Calculated properties

Compound, Space group, Method, net magnetic moment μ [Bohr magnetons per atom]
CdCrO3, "Pnma, #62", r2SCAN+U, 0.00
NiAlGe, F-43m, DFT (PBE), 0.00
Cu2O5S2Sc2Sr3, "I4/mmm, #139", r2SCAN+rVV10, 0.00
Mn2Rh4AlSn, P4/mmm, r2SCAN meta-GGA, 1.16